{"compound": "near-interfacial V_O in an amorphous HfO2/SiO2 bilayer, both layers amorphous", "system": "at a depth of 1.2 Å in amorphous HfO2 from interface 1", "method": "hybrid DFT (HSE06)", "remark": "one site in one model; shallow levels aren't counted; a nearby site is lower; a lower state of another sort isn't counted; a lower structure may be missing", "stable charge state q at E_F = E_V (amorphous HfO2) [e]": 2, "stable charge state at the CBM of amorphous HfO2 [e]": 0.00}
{"compound": "interstitial H near the interface of amorphous HfO2 on amorphous Al2O3", "system": "0.8 Å into the amorphous Al2O3 from interface 2, bonded to 1 O at charge +1, bonded to 2 Hf at charge -1", "method": "DFT (r2SCAN)", "remark": "one site in one model; shallow levels aren't counted; its depth differs with its charge", "stable charge state q at E_F = E_V (amorphous HfO2) [e]": 1, "stable charge state at the CBM of amorphous HfO2 [e]": -1}